DFT results

When Br substituting for S (Br_S) in bismuth aluminum sulfide BiAl₂S₄ (space group P4/nnc, no. 126) is calculated with r2SCAN with HSE06 band edges, the (0/+) defect level above the top of the valence band is 2.31 eV and the (0/+) defect level below the bottom of the conduction band is 1.07 eV.
When F substituting for O (F_O) in C₆H₆N₄O₃Pb (space group P1̄, no. 2) (Wyckoff position 2i (0.21, 0.11, 0.02)) is calculated with r2SCAN+rVV10 with HSE06 band edges, the number of unpaired electrons per defect of charge +1 is 0.00, the number of unpaired electrons per defect of charge 0 is 1 and the number of unpaired electrons per defect of charge -1 is 0.00.